Simulation summary

| Crystal | Symmetry | Case | Method | Remark | Substitutional energy [eV] |
|---|---|---|---|---|---|
| Li5Al4 | C2/m | Zn at the Al position (next to 3 Al and 11 Li), substituted fraction x = 1/32 | LDA | doubtful: it includes the strain energy of another functional's geometry | 0.0 |
| LiRh2As | Fm-3m | Pt at the Rh position, substituted fraction x = 1/16 | PET-OMat-S (machine-learned potential) | - | 0.6 |
| ordered AlP0.5As0.5 | R3m | Ge at the As position, substituted fraction x = 1/7 | PBE | - | 2.0 |
| ordered Sn0.5Ge0.5O2 | Cmmm | In at the Sn position, substituted fraction x = 1/4 | PBEsol | - | 2.3 |
| Ta | Im-3m | Sn substituting for Ta, 1 in 32 | PBE | - | 0.0 |
| TaWS2Se2 | P3m1 | P at the S position (next to 3 Ta), substituted fraction x = 1/8 | LDA | doubtful: it includes the strain energy of another functional's geometry | 2.2 |
| AgTlSe | Pnma | Cl at the Se position, substituted fraction x = 1/8 | MACE-MPA-0 (machine-learned potential) | doubtful: it relaxed to a cell whose proportions differ from the given one's by over 8% | -0.5 |
| AgCl (silver chloride) | R-3m | S at the Cl position, biaxial ε_∥ = +2.4% on (111), doping level 1/16 | r2SCAN | doubtful: it includes the strain energy of another functional's geometry | 1.7 |
| ZrSiC2 | P3m1 | V substituting for Si (site 2 of 2), 1 in 8 | MACE-MPA-0 (machine-learned potential) | - | -0.2 |
| TaNb5N6 | Cm | Bi at the Nb position (site 1 of 5), substituted fraction x = 1/15 | PBEsol | - | 6.4 |
| Cr2MnO4 | I41/amd | Al at the Mn position, substituted fraction x = 1/4 | PBEsol | - | -2.0 |
| Sn3SeTe2 | P-3m1 | N substituting for Se, 1 in 4 | LDA | doubtful | 2.0 |
| HfZrO4 | P-4m2 | F substituting for O (next to 2 Zr), 1 in 16 | PBE | - | 1.8 |
| Zr4Co7Si6 | Im-3m | Pt substituting for Co (6-fold site), 1 in 14 | PBE | doubtful: it includes the strain energy of another functional's geometry | -0.9 |
| TiFe | Pm-3m | Ru substituting for Fe, 1 in 16 | r2SCAN | doubtful: it includes the strain energy of another functional's geometry | -1.0 |
| ThIr | Cmcm | Ga at the Ir position, substituted fraction x = 1/12 | PBEsol | - | 0.9 |
| K3BaSe2Cl | P4/mmm | S substituting for Cl, 1 in 4 | PET-MAD-S 1.6 (machine-learned potential) | - | 1.8 |
| Na2CuP | Cmcm | C at the P position, substituted fraction x = 1/8 | AM05 | doubtful: it includes the strain energy of another functional's geometry | 4.3 |
| Al4P3N | P-43m | C at the P position, substituted fraction x = 1/12 | LDA | doubtful: it includes the strain energy of another functional's geometry | 2.0 |
| KGaF4 (potassium tetrafluorogallate) | I-4m2 | Zn at the Ga position, substituted fraction x = 1/5 | PBEsol | - | 3.8 |
| ordered Sn0.25Ge0.75 | R3m | As at the Ge position (next to 1 Ge and 3 Sn), substituted fraction x = 1/21 | PET-MAD-S 1.6 (machine-learned potential) | - | 0.0 |
| Zr3Ge3N8 | R3 | Sb substituting for Zr, 1 in 6 | PBE | doubtful: it includes the strain energy of another functional's geometry | 5.7 |
| 1T-titanium diselenide | - | La at the Ti position, substituted fraction x = 1/9 | optB88-vdW | doubtful: it includes the strain energy of another functional's geometry | 0.0 |
| CuPt-type In0.5Ga0.5As | - | Sn at the Ga position, substituted fraction x = 1/7 | r2SCAN+D3(BJ) | - | 1.2 |